| compound | theory | remark | result |
|---|---|---|---|
| Hf/Pt(111) (single adatom, B step, triangular microfacet) | RPBE | the same calculation in r2SCAN+rVV10 missed its lab check on barriers; a lower route may have been missed; the adatom is metastable, as it's lower once it enters or rearranges the surface | terrace hopping barrier, upper terrace 0.168 eV; additional step-edge barrier for hopping down, taken as descent saddle energy minus terrace saddle energy 0.942 eV |
| single Al adatom at an A step (with a square microfacet) of Re(0001) | RPBE | the same calculation in r2SCAN+rVV10 missed its lab check on barriers | terrace hopping barrier, upper terrace 0.122 eV; ledge diffusion barrier, hopping at the foot of the step 0.584 eV; energy barrier for an adatom at the upper step edge to hop down to the lower terrace 0.308 eV; additional step-edge barrier for hopping down, taken as descent saddle energy minus terrace saddle energy 0.224 eV; interlayer diffusion barrier by the exchange (push-out) mechanism, from the upper step edge 0.457 eV; EES (exchange), descent saddle relative to terrace saddle 0.373 eV |
| a single Mg adatom at an A step (with a square microfacet) of Rh(111) | RPBE | the same calculation in r2SCAN+rVV10 missed its lab check on barriers | terrace hopping barrier, upper terrace 0.079 eV; ledge diffusion barrier, hopping at the foot of the step 0.293 eV; energy barrier for an adatom at the upper step edge to hop down to the lower terrace 0.398 eV; additional step-edge barrier for hopping down, taken as descent saddle energy minus terrace saddle energy 0.396 eV; interlayer diffusion barrier by the exchange (push-out) mechanism, from the upper step edge 0.796 eV; EES (exchange), descent saddle relative to terrace saddle 0.794 eV |
| single Au adatom at an A step (with a square microfacet) of Pd(111) | RPBE | the same calculation in r2SCAN+rVV10 missed its lab check on barriers; the slab's magnetism may be an artefact | terrace hopping barrier, upper terrace 0.104 eV; ledge diffusion barrier, hopping at the foot of the step 0.333 eV; energy barrier for an adatom at the upper step edge to hop down to the lower terrace 0.280 eV; additional step-edge barrier for hopping down, taken as descent saddle energy minus terrace saddle energy 0.130 eV; interlayer diffusion barrier by the exchange (push-out) mechanism, from the upper step edge 0.488 eV; EES (exchange), descent saddle relative to terrace saddle 0.338 eV |
| single Sb adatom at an A step (with a square microfacet) of Os(0001) | r2SCAN+rVV10 | this method missed its lab check on barriers | terrace hopping barrier, upper terrace 0.252 eV; ledge diffusion barrier, hopping at the foot of the step 0.735 eV; energy barrier for an adatom at the upper step edge to hop down to the lower terrace 0.192 eV; additional step-edge barrier for hopping down, taken as descent saddle energy minus terrace saddle energy -0.114 eV |